Simulation summary

RPBE//rev-vdW-DF2 predicts that the reaction SiCl3CH3* → CH3* + SiCl3* on Si-terminated tetragonal MoSi2(112) (remark: not checked against measurements) has a reaction energy (each species adsorbed separately) of -0.99 eV.

r2SCAN predicts that a silicon monovacancy near the interface of HfO₂ with the (001) face of silicon (4.6 Å into the Si from interface 1, the upper (001) face of Si against HfO2, at a site bonded to 4 Si, Fermi level at the VBM of Si, against Si) (remark: one site in one model; the defect moves or rebonds away from this site; not converged with the cell's size; not checked against measurements) has a formation energy (charge -1) of 3.00 eV.

r2SCAN+rVV10 predicts that a free-standing (100) film of 4 cation layers cut from θ (C2/m) Al2O3 (indexed on a 11.8 × 2.9 × 5.6 Å cell, bare) (remark: the same calculation in HSE06 missed its lab check; the k-mesh can miss a band edge) has an ionisation energy (from the bulk band edge, mean of both faces) of 7.05 eV.

transition-state theory with Eckart tunneling on PBE0-D3(BJ)//ωB97X-D3(BJ) gives the gas-phase protolysis CoCp2 + CH3OH → Co(CH3O)Cp + CpH (remark: the same calculation in ωB97M-V missed its lab check on rates; needs a change of spin, so may be far slower) a log10 of the rate constant in cm³ molecule⁻¹ s⁻¹ (100 °C, quartet path, high-pressure limit) of -21.6, a log10 of the rate constant in cm³ molecule⁻¹ s⁻¹ (200 °C, quartet path, high-pressure limit) of -19.8, a log10 of the rate constant in cm³ molecule⁻¹ s⁻¹ (300 °C, quartet path, high-pressure limit) of -18.6 and a log10 of the rate constant in cm³ molecule⁻¹ s⁻¹ (400 °C, quartet path, high-pressure limit) of -17.7.